First-principles data

## reaction Ru(Me-amd)2* → Ru(Me-amd)* + Me-amd* on Ru/Si-terminated CsCl-type RuSi(110), Me-amd: N,N'-dimethylacetamidinate
optB88-vdW//rev-vdW-DF2 results
remark: this method puts whole depositions too far uphill
ΔrE for separately adsorbed species: 0.71 eV

## cyclo[C(CH)CHCHCHCHCH]* → cyclo[C(C)CHCHCHCHCH]* + H* on Mo(110)
rev-vdW-DF2 results
remark: not checked against measurements
ΔrE for separately adsorbed species: -0.26 eV

## 4H-SiC (P6_3mc, #186), Ti-vacancy pair (Ti_Si–V_C), 4H polytype, charge -1, spin 1/2, on the hexagonal site of C and the quasi-cubic site of Si, about Cs symmetry, nucleus: C with 4 Si at 1.88 to 1.93 Å, 3.42 Å from the atom with the most spin, mean of 2 alike
PBEsol on HSE06 geometries results
A_iso(¹³C): 42.7 MHz
¹³C anisotropic hyperfine parameter b (A∥ = a + 2b): 5.54 MHz
Voronoi atomic spin population ρ: 0.064 electrons

## reaction Ti(N(CH3)2)2(Cp)* → Ti(N(CH3)2)(Cp)* + N(CH3)2* on N/Ti-terminated TiN(100)
rev-vdW-DF2 results
dTS(Ti-N), breaking bond: 3.61 angstrom
magnitude of the imaginary frequency at the transition state in the rigid-slab approximation: 151 cm^-1
q_Bader(ads) at the TS: -0.40 e
E_ZPE(TS) − E_ZPE(IS): -0.08 eV

## individual Li atom on a free-standing 1H-WS2 membrane with a defect cut from its upper face by removing one W and three S atoms bonded to it
rev-vdW-DF2 on r2SCAN+rVV10 geometries results
remark: not checked against measurements; leaving the opening costs more
through-sheet diffusion barrier from above, starting at the landing site: 0.25 eV
Ea for penetration of the sheet from below, from the landing site: 0.30 eV

## a-InGaZnO4, O atom (bonded to 2 Ga and 2 Zn; 2.75 Å from the defect) at interstitial H (charge +1; as a hydroxyl; nearest metals Zn at 2.3 Å, Zn at 2.3 Å, Zn at 2.5 Å, In at 2.6 Å and Ga at 2.9 Å)
LAK on r2SCAN geometries results
remark: such values missed their lab check; a learned potential made the glass
C_Q (e²qQ/h) of ¹⁷O: 2.74 MHz

## Ru2Al3 (I4/mmm, #139), Al excess of 0.2 at.%
r2SCAN + transition-state theory with r2SCAN vibrations results
remark: this method missed its lab check on diffusion in compounds; uses lower magnetic states in which it wasn't relaxed; a lower path may exist
diffusion activation energy Q of Ru in the c direction at 300 °C (net atomic transport, not tracer): 3.91 eV
log10 of the mass-transport (non-tracer) diffusion coefficient of Ru along the c axis in cm²/s at 100 °C: -55.9
log10 of the mass-transport (non-tracer) diffusion coefficient of Ru along the c axis in cm²/s at 300 °C: -37.4
log10 of the mass-transport (non-tracer) diffusion coefficient of Ru along the c axis in cm²/s at 400 °C: -32.3
D0 of Ru for net transport (not tracer), ∥ c: 0.001 cm²/s
activation volume for net-transport (non-tracer) diffusion of Ru along the c axis: 0.86 atomic volumes

## single Cu adatom on the Ta_0.75Ag_0.25 top layer of Ta(110)
transition-state theory on PBEsol with r2SCAN+rVV10's prefactor results
remark: not checked against measurements; the added element's arrangement is assumed; the prefactor is assumed, and may be tenfold off
kex per path, adatom ↔ surface atom (T = 25 °C): 0.00051 s⁻¹
kex per path, adatom ↔ surface atom (T = 100 °C): 0.69 s⁻¹
kex per path, adatom ↔ surface atom (T = 250 °C): 2500 s⁻¹
kex per path, adatom ↔ surface atom (T = 400 °C): 240000 s⁻¹

## freestanding (111)-oriented cubic Fm-3m ZrO2 thin film with a thickness of 8 cation layers, bare surfaces, constrained to its original symmetry
r2SCAN+rVV10 results
remark: not checked against measurements; keeps its phase only while its symmetry is held
ECoN in cation layer 1 from the surface (mean of both sides): 7.0
ECoN in cation layer 2 from the surface (mean of both sides): 8.0
ECoN in cation layer 3 from the surface (mean of both sides): 8.0
ECoN in cation layer 4 from the surface (mean of both sides): 8.0

## dissociative ionization of gaseous Ir(C2H4) to Ir + C2H4⁺ + 2 e⁻ by electron impact
PBE0-D3(BJ)//ωB97X-D3(BJ) results
remark: not checked against measurements; includes a large, rough spin-orbit shift
reaction threshold energy from thermochemistry at 0 K: 12.25 eV

## monoclinic (P21/c) Hf0.5Zr0.5O2 with Gd on 12.5% of the cation sites, Ce on 6.25% of the cation sites and compensating vacancies on 3.12% of the O sites, stress-free, one quasi-random Hf13Zr13Gd4Ce2O62 cell
r2SCAN+rVV10 results
monoclinic angle β: 98.6 deg
average volume per cation: 36.06 Å^3

## [Ru(H2O)6]^3+ + CHN4^- <=> [Ru(CH2N4)(OH)(H2O)4]^2+ + H2O (aqueous), ligand, in any protonation state: tetrazolate
ωB97M-V/SMD//B3LYP-D4 with 12 explicit outer waters results
remark: this method missed its lab check; the method's mean absolute error on like measurements is 1.8 log units
log10 of the association constant at 25 °C: 10.2
standard free energy of reaction (ΔG°_r, 25 °C): -58.4 kJ/mol